Compound, Symmetry, Theory, a [Å], Unit cell dimension c [Å]
ordered In0.5Ga0.5P, "R-3m, #166", r2SCAN meta-GGA, 3.996, 40.12
In2Pd3S2, "R-3m, #166", r2SCAN meta-GGA, 5.801, 13.66